Computed values

Formula; Case; Functional; Remark; Result
am-Ga2O3; O atom (bonded to 3 Ga at 1.86 to 1.97 Å), melt-quench model no. 1, without defects; r2SCAN with semicore states; "such values missed their lab check; a learned potential made the glass"; oxygen-17 quadrupolar coupling C_Q 3.77 MHz
amorphous mixed oxide of indium, gallium and zinc in the atomic proportions 1:4:1; O atom (bonded to 3 Ga at 1.82 to 2.11 Å), melt-quench model no. 2, without defects; HSE06 on r2SCAN geometries; "such values missed their lab check; a learned potential made the glass"; oxygen-17 quadrupolar coupling C_Q 6.18 MHz
B2 ruthenium aluminide; Nb incorporated on the Al sublattice; DFT (r2SCAN); not checked against measurements; "trace of the relaxation volume tensor 5.3 Å^3; dE_f/dε for biaxial strain in the (001) plane, tension positive -79 meV/%; strain derivative of the defect formation energy under uniaxial tension along [100] -27 meV/%"
B1 zirconium monocarbide; -; r2SCAN + Boltzmann transport with electron-phonon scattering; this method missed its lab check on Hall coefficients for a constant mean free path; "low-field Hall coefficient R0 at T = 295 K 3.12 ×10⁻¹⁰ m³/C; Hall mobility limited by electron-phonon scattering at T = 295 K 17 cm²/(V s)"